Computed values

amorphous In-Zn mixed oxide with a molar In-to-Zn ratio of 1:5, Zn atom (neighbours O at 1.90, 1.97, 2.01 and 2.15 Å; nearest metal Zn at 2.70 Å; 2.72 Å from the defect) at an O vacancy (charge +2; the missing O was bonded to 4 Zn; nearest metals Zn at 1.7 Å, Zn at 2.4 Å, Zn at 2.7 Å, Zn at 2.9 Å and In at 3.1 Å) by r2SCAN (remark: such values missed their lab check; a learned potential made the glass; includes a lasting rearrangement of the glass) → quadrupole coupling C_Q of ⁶⁷Zn -25.3 MHz, field-gradient asymmetry η 0.70